We ran r²SCAN on the (100) facet of LaYS3 (lanthanum yttrium sulfide) (space group P21/m) (outermost layer S, subsurface Y (out of YS), S (out of YS) and LaS) and found that its surface energy per unit area is 0.74 J/m^2.
When the (010) surface of BaZnP2O7 (space group P-1) (ending in ZnO2 over O) is calculated with r²SCAN, the surface energy per unit area is 0.42 J/m^2.
When the (10-10) surface of Ba5Er2Al2ZrO13 (space group P63/mmc) (ending in Al2O (out of Ba3Er2Al2O3) over half a plane of O, Ba3Er2O2 (out of Ba3Er2Al2O3) and 4 O) is calculated with r²SCAN, the surface energy per unit area is 1.20 J/m^2.
We ran r²SCAN on the (100) surface of SrV2O6 (space group C2/c) (ending in half a plane of O over O, V, half a plane of O and Sr) and found that its surface energy per unit area is 0.34 J/m^2.
We ran r²SCAN on the (010) facet of kyanite (Al2SiO5) (outermost layer Al2O4, subsurface AlSi2O4) and found that its surface energy per unit area is 1.27 J/m^2.
When the CsSmZnTe3(011) surface (space group Cmcm) (outermost layer Zn, subsurface 2 Te) is calculated with r2SCAN+rVV10, the surface energy per unit area is 0.40 J/m^2.
When the (101) surface of Rb7Au5O2 (space group Immm) (ending in half a plane of Rb over Au) is calculated with r²SCAN, the surface energy per unit area is 0.23 J/m^2.
When the C4H6O7Sr(100) surface (space group P21) (outermost layer O, subsurface a half-occupied layer of H and H) is calculated with r2SCAN+rVV10, the surface energy per unit area is 0.37 J/m^2.
When the (100) surface of Nb12O29 (space group C2/m) (ending in half a plane of O over Nb, O, half a plane of O, Nb, O, O, half a plane of O and Nb) is calculated with r²SCAN, the surface energy per unit area is 1.07 J/m^2.
We ran r2SCAN+rVV10 on the SiTe3(100) surface (space group Pnma) (outermost layer 2 Te, subsurface Te) and found that its surface energy per unit area is 0.40 J/m^2.
When the In2SiF6(010) surface (space group Fmmm) (outermost layer 2 F, subsurface In2SiF2) is calculated with r2SCAN+rVV10, the surface energy per unit area is 0.28 J/m^2.
We ran r²SCAN on the (110) surface of YAg3P2S8 (space group C2/c) (ending in AgS over Ag and S) and found that its surface energy per unit area is 0.32 J/m^2.